When sinoite (Si₂N₂O) (-1% [001] uniaxial strain) is calculated with HSE06+BSE, the lowest direct exciton binding energy is 0.518 eV and the n at 589 nm including e–h interaction is 1.869. Measurements on unstrained Si2N2O (sinoite, Cmc21) find a refractive index of 1.855 (at 589 nm, greatest principal value).
We ran r²SCAN on AgAu3Al4 (I4mm) and found that its density is 10.07 g/cc, its average nearest-neighbor distance is 2.602 Å, its length of lattice vector a is 5.004 Å, its unit-cell parameter c is 10.63 Å, its mean nearest-neighbour (NN) distance of gold for a coordination number of 6 is 2.673 Å and its mean nearest-neighbour (NN) distance of silver for a coordination number of 6 is 2.696 Å.
We ran r²SCAN on Ni₇Ge (Fm3̄m, #225) ((001)-plane biaxial strain: +3.6%) and found that its magnetization M is 0.5 Bohr magnetons per atom.
When YTi₂Fe₃ (P4/mmm, #123) is calculated with PBEsol+SOC, the electronic DOS in a window of about ±0.2 eV centered on the Fermi energy is 0.834 states/eV per atom.